{"compound": "Ca2CrSbO6", "space_group": "C2/m", "method": "DFT (PBEsol)", "mean distance d_avg of the 12 nearest atoms from the Ca site [Å]": 2.745}